DFT results

HSE06 hybrid DFT predicts that Os_Zr in monoclinic zirconia (charge -3, spin 1/2, about C1 symmetry, nucleus: Zr with 7 O at 2.10 to 2.25 Å, 2.9 Å from the atom with the most spin) (remark: hardly checked against measurements for such a metal; this charge is never the stable one; the isotropic part is numerically unsure by about 3 MHz; the isotropic part lacks core polarization) has an a_iso(⁹¹Zr) of -3.66 MHz.